Simulation summary

At the SevenNet-l3i5 (machine-learned potential) level, Ge₂Si [Fm3̄m, No. 225] (at the lattice parameters of Pt₂Si) shows a lowest zone-center optical phonon frequency (negative if imaginary) of 112.6 cm⁻¹. According to PET-OMat-S (machine-learned potential), Cu₂InGaSe₄ [I4̄, No. 82] has a volume of 24 Å^3/atom. At the AM05 level, ordered Mg₀.₄Zn₀.₆Se [R3m, No. 160] shows a bulk modulus of 53 GPa. At the GGA-PBE level, Mg2CdPb [Pmm2] (-3% biaxial strain in the (100) plane, other dimensions held) (remark: doubtful) shows an energy relative to the unstrained structure of 13.75 meV per atom. According to SevenNet-0+D3(BJ) (machine-learned potential), Hg₃PO₄I [P2₁3, No. 198] has a formation energy per atom of -1.2 eV per atom. According to HSE06@PBE, Sn₂SiGeO₈ [Pmmm, No. 47] (under biaxial strain of -0.5% in the (001) plane) has a theoretical Eg (direct) of 2.990 eV. At the GFN1-xTB (tight binding) level, CuAu-ordered AlGaAs2 [P-4m2] shows a lowest zone-center optical phonon frequency (negative if imaginary) of 56.56 cm⁻¹. At the GGA-PBE level, ordered Ta₁.₅Nb₀.₅O₅ [Pm, No. 6] shows a theoretical Eg (direct) of 2.414 eV. At the PBE+D3(BJ) level, HfZrSe₂Te₂ [Pm, No. 6] (uniaxial strain ε = -0.8% along [001]) shows a volume of 26 Å^3/atom. At the GGA-PBE level, RuCoP₃ [P4̄c2, No. 116] shows a net magnetic moment μ of 0.0 μB/atom. At the GGA-PBEsol level, Sc₄PtZn [C2/m, No. 12] shows a density of states within about 0.2 eV of the Fermi energy of 1.363 states/eV per atom. At the GGA-PBE level, IrCo₃ [P6̄m2, No. 187] shows a volume of 12 Å^3/atom. According to PET-OMat-S (machine-learned potential), LaNi2BiSi [I4mm] (remark: without LO-TO splitting) has an ω_max(Γ) of 333 cm⁻¹. At the DFT-LDA level, Ni₉Pt₂Pd [P4/mmm, No. 123] shows a net magnetic moment μ of 0.6 μB/atom. At the GGA-PBE level, MnCu₃ [Cmmm, No. 65] (uniaxial strain ε = +1.5% along [010]) (remark: not the ground state) shows a density of states within about 0.2 eV of the Fermi energy of 0.450 states/eV per atom, a ⟨vF⟩ of 4.582 10⁵ m/s, a spin polarization near EF of -34.32 % and a largest atomic spin magnetic moment of 3.385 Bohr magnetons. At the PET-OMat-S+D3(BJ) (machine-learned potential) level, Hf2IrAgSn2 [R3m] shows a lowest zone-center optical phonon frequency (negative if imaginary) of 67.54 cm⁻¹.